Computed values

gaseous indium triiodide (InI3), I atom (bonded to In; one of 3 alike), free molecule by all-electron r²SCAN ΔSCF on r²SCAN+rVV10 geometries (remark: its lab check passed, but lacked some of these elements) -> E_B(I 3d5/2) − E_B(I 3d5/2, I bonded to H in HI gas) -1.15 eV
AlN, Be_Al–Ge_Al pair, charge +1, spin 1/2, about C1 symmetry, nucleus: N with 3 Al at 1.88 to 1.89 Å, with the most spin by DFT-HSE06 -> a_iso(¹⁴N) 22.3 MHz, ¹⁴N anisotropic hyperfine constant b (A∥ = a + 2b) 35.3 MHz, ¹⁴N NQCC 5.71 MHz, asymmetry parameter η 0.01, spin-up minus spin-down electron count in the atom's Voronoi cell 0.765 electrons, integrated s spin density inside the atomic PAW sphere 0.018 electrons
a-In–Ga–Zn–O with cation ratio In:Ga:Zn = 4:2:3, H atom (neighbours Zn at 1.58 Å (which has 3 O), Ga at 1.76 Å (4 O); nearest O at 2.35 and 2.44 Å) at an O vacancy with one H 3.7 Å away (charge -1; as H on metal; the missing O was bonded to 1 In, 1 Ga and 2 Zn; the metals nearest to the vacant site are Zn at 1.6 Å, In at 2.0 Å, In at 2.2 Å, Zn at 2.3 Å and Ga at 3.0 Å) by DFT-r2SCAN (remark: such values missed their lab check, which had only other elements; a learned potential made the glass; it may ionize in a larger cell; metals trap two of the electrons, and in HSE06 such forms are almost never as stable as charge +1) -> ²H quadrupole coupling constant C_Q 0.088 MHz, electric field gradient asymmetry parameter 0.20
SnGeSeTe monolayer of the SnS structure type whose top side carries Ge and Te and whose bottom side carries Sn and Se, structural relaxation initialized in a polar state by DFT-r2SCAN (remark: not checked against measurements) -> effective charge from the dipole moment per metal atom divided by its polar displacement 5.3 e
OSG (SiCOH) with one methyl group per three Si atoms (modeled as Si30C10O55H30), reaction Si-O + HBr → Si-Br + H-O of one molecule with one Si-O bond, lowest located in a site search for this bond type by rev-vdW-DF2 on r²SCAN+rVV10 geometries (remark: the same calculation in r2SCAN+rVV10 missed its lab check on reaction energies; the glass is a bond-switching model) -> energy change on reaction, starting from the free gas and the gas-free glass (negative when favoured) -0.31 eV
Si in Fd-3m, #227, Pt interstitial at the 90° Shockley partial dislocation, Burgers vector 1/6⟨112⟩, line along ⟨110⟩, glide plane (111), core structure: glide set, with the double-period reconstruction, one defect per 15.4 Å of line by HSE06 on r²SCAN geometries (remark: the same calculation in r2SCAN missed its lab check) -> defect–dislocation binding energy for q = 0, positive for attraction 1.22 eV
H2O(ad) → OH(ad) + H(ad) on Cp/Ir(211) (Cp precoverage 1.6 × 10¹⁴ cm⁻²), slab area 1.82 × 10⁻¹⁴ cm² per cell by RPBE//rev-vdW-DF2 (remark: the clean surface's cell may differ in width) -> difference in gas-referenced transition-state energy between the covered and clean surfaces (covered − clean) 0.04 eV
the transition state of the gas-phase oxidative addition CoCl2 + CH3CH2I → Co(C2H5)Cl2I, quartet path by ωB97X-D3(BJ) -> distance between the C and I atoms of the bond being broken 2.94 Å, Mayer bond order (MBO) of the C–I bond being broken 0.23, Co-C distance (forming bond) 2.11 Å, Mayer bond order between the bond-forming Co and C atoms 0.61, Co-I distance (forming bond) 2.45 Å, Mayer bond order between the bond-forming Co and I atoms 1.02
monoclinic ZrO2, N_O–Nb_Zr pair, ground-state structure at each charge state q by DD-r²SCAN (remark: not checked against measurements) -> relaxation volume (charge state -1, electron reservoir at the VBM) 1.7 Å³, V_rel (q = -1, E_F = CBM) 1.4 Å³
bare ZrN(100) following chlorine adsorption, 7.2 × 10¹⁴ cm⁻² Cl added, periodic surface cell, 0.84 nm² in area by r²SCAN+rVV10 -> number of severed backbonds in the slab cell 0
OH-covered 4H-SiC (0001) face (one OH per topmost silicon atom), surface O atom (bonded to H and Si, and to Zr of the adsorbate; donating an H bond to O; 0.1 Å above the adsorbate-free surface's top heavy atom) beside intact adsorbed Zr(NMe2)4, adsorption density 1.02 nm⁻² by r²SCAN on r²SCAN+rVV10 geometries (remark: an idealized termination; at best metastable, as a reacted form is lower) -> atoms-in-molecules (AIM) charge on O in the ground state -1.51 e, atoms-in-molecules (AIM) charge on O with the core vacancy present and its charge counted -0.92 e
gas-phase silylation NbH3Cp2 + Si2H6 → NbH2(SiH3)Cp2 + SiH4 by transition-state theory with Eckart tunneling on ωB97M-V//ωB97X-D3(BJ) (remark: not checked against measurements) -> log₁₀ of the rate coefficient in cm³ molecule⁻¹ s⁻¹ at 100 °C in the high-pressure limit -42.3, log₁₀ of the rate coefficient in cm³ molecule⁻¹ s⁻¹ at 200 °C in the high-pressure limit -36.5, log₁₀ of the rate coefficient in cm³ molecule⁻¹ s⁻¹ at 300 °C in the high-pressure limit -32.6, log₁₀ of the rate coefficient in cm³ molecule⁻¹ s⁻¹ at 400 °C in the high-pressure limit -29.9
rutile SnO2 in P42/mnm, Ru on Sn's site, charge 0, spin 1, about D2h symmetry, nucleus: O with 1 Ru at 1.99 Å and 2 Sn at 2.10 Å, 1.99 Å from the atom with the most spin, mean of 2 alike by DFT-HSE06 -> ¹⁷O isotropic hyperfine coupling constant -0.86 MHz, anisotropic part b of the ¹⁷O hyperfine interaction (A∥ = a_iso + 2b) -4.85 MHz, ¹⁷O quadrupole coupling constant 6.48 MHz, asymmetry parameter η 0.33, spin-up minus spin-down electron count in the atom's Voronoi cell 0.088 electrons, integrated s spin density inside the atomic PAW sphere 0.001 electrons
V_O carrying 2 extra H atoms near the amorphous SiO2/single-layer MoS2 interface, z = 1.8 Å into amorphous SiO2, with z = 0 at interface 1 by r²SCAN+rVV10 (remark: one site in one model; includes a wider rearrangement of the stack; not checked against measurements) -> binding energy (positive if bound) relative to 2 separate atoms of interstitial H 5.1 Å into the amorphous SiO2 (Fermi level at the VBM of monolayer MoS2) 1.48 eV
uncoated NiAl(110) substrate, ordered monolayer of the thiol C10H5F17S (R-SH → RS* + ½ H2, R = 1H,1H,2H,2H-perfluorodecyl), 3.46 molecules/nm², 2 per cell by rev-vdW-DF2 (remark: this kind of calculation missed its lab check; such tilts were far too large) -> average chain tilt angle with respect to the surface normal 35 degrees
a-In-Zn-O (cation ratio In:Zn = 1:3), O atom (bonded to 4 Zn; 2.97 Å from the defect) at an O vacancy (charge +2; the missing O was bonded to 1 In and 3 Zn; nearest metals Zn at 2.2 Å, Zn at 2.4 Å, Zn at 2.4 Å, In at 2.6 Å and Zn at 3.1 Å) by DFT-r2SCAN (remark: not checked against measurements; a learned potential made the glass; without the cell's charged background, about 0.2 eV higher per unit of positive charge; with the core hole its sign may differ) -> O 1s XPS binding energy shift (initial-state approximation) referenced to the mean of all O sites in the defect-free film 0.05 eV, initial-state O 1s core-level shift (CLS) from the same atom's binding energy in the pristine structure 0.03 eV
added nitrogen atom in amorphous Ru80P20, averaged over the simulated samples, no tunneling contribution by PBEsol + harmonic transition-state theory on rescaled r²SCAN geometries and vibrations (remark: not checked against measurements; for H in metallic glasses such barriers are mostly above the measured ones; a learned potential made the glass; may be off by several orders of magnitude) -> diffusion coefficient at 25 °C as log₁₀(D/(m²/s)) -29.8, diffusion coefficient at 100 °C as log₁₀(D/(m²/s)) -25.1, diffusion coefficient at 400 °C as log₁₀(D/(m²/s)) -16.9
ZrB2 in P6/mmm, #191, Sn diffusing by the vacancy mechanism, Zr-site species + V_Zr pair, chemical-potential range cut off by elemental precipitation or spontaneous vacancies, stability against other compounds not imposed by RPBE on r²SCAN geometries (remark: the same calculation in r2SCAN missed its lab check; may not be converged with the cell's size; diffusion in real samples may be far faster) -> E_a for diffusion, equilibrium c_v, Zr-rich 9.49 eV, E_a for diffusion, equilibrium c_v, B-rich 6.50 eV
IrO2 in P4_2/mnm, #136, Ti diffusing by the vacancy mechanism, on the Ir sublattice, in a pair with one Ir vacancy by PBEsol on r²SCAN geometries (remark: not checked against measurements) -> solute–vacancy binding energy (positive = attractive) 0.30 eV
SiO2/Si(001) stack stretched biaxially by 1.5%, Si vacancy (charge -1; spin moment 1 μB; 7.6 Å into the Si from the interface; nearest its centre are Si at 1.8 Å, Si at 2.0 Å and Si at 2.1 Å) in a stack by PBEsol on HSE06 geometries (remark: atoms' shifts narrowly missed their lab check; one small model of the interface) -> defect-induced initial-state Si 2p CLS of a single atom at 1.8 Å from the centre of the defect 0.43 eV, defect-induced initial-state Si 2p CLS of a single atom at 2.0 Å from the centre of the defect -0.01 eV, defect-induced initial-state Si 2p CLS of a single atom at 2.1 Å from the centre of the defect -0.62 eV, defect-induced initial-state Si 2p CLS of a single atom at 2.5 Å from the centre of the defect -0.30 eV, defect-induced Si 2p core-level binding energy shift (initial-state approximation, single atom at 3.5 Å from the defect centre, lower-valued of 2 groups there) -0.10 eV, initial-state ΔBE(Si 2p) due to the defect (single atom, higher ΔBE of 2 site types 3.5 Å from defect center) 0.02 eV
SiO2(101) (α-cristobalite, single SiOH: 4.9 nm⁻²), C atom (in C2H6O2Sb; bonded to 3 H and C) of the adsorbed product of the step O-Sb(OEt)2* + H2O → O-Sb(OH)(OEt)* + EtOH (earlier: Sb(OEt)3 binds at O-H and loses OEt as EtOH), adsorption density 0.61 nm⁻² by r²SCAN ΔSCF on r²SCAN+rVV10 geometries (remark: not checked against measurements; the product may have lower forms; less sure, as electrons probably drifted into a level that the hole pulls down) -> core-level C 1s binding-energy shift (relative to C bonded to 3 H and C in gaseous Sb(OEt)3) 0.14 eV, final-state (screening) part of the C 1s shift (relative to C bonded to 3 H and C in gaseous Sb(OEt)3) -0.62 eV
perovskite SrTiO3 with 4 Pb for Sr in 8 formula units, one quasi-random cell, stress-free, space group P42mc by DD-PBE0 on r²SCAN+rVV10 geometries (remark: not checked against measurements) -> calculated E_g 3.05 eV
β-Si3N4(0001) with surface densities of 6.0 nm⁻² for NH2 and 6.0 nm⁻² for NH, band of the symmetric N-H stretch of weakly hydrogen-bonded NH2 bonded to Si (one mode per cell) at the reacting site after the step N-H* + N-Hf(NH2)3* → (N)2Hf(NH2)2* + NH3 (earlier: HfCl4 binds at N-H and loses Cl as HCl, then NH3 replaces the grafted group's Cl with NH2, releasing HCl (three times)), computational cell 1.5 nm² in area by r²SCAN+rVV10 (remark: such values missed their lab check in r2SCAN+rVV10; the product may have lower forms) -> harmonic vibrational frequency 3511 1/cm, harmonic freq. (deuterated, H → D) 2538 1/cm
InGaZnO4 (R3m) with W on 4% of the Ga sites (4.9×10²⁰ cm⁻³), crystal with Ga and Zn in separate layers, periodic array of neutral dopants, at the undoped r2SCAN lattice, site symmetry 3m, no spin-orbit coupling by LAK on r²SCAN geometries (remark: not checked against measurements; another form is close in energy, and other methods may prefer it) -> Fermi level position above the CBM (pristine host, same electron density, compensating jellium) 0.763 eV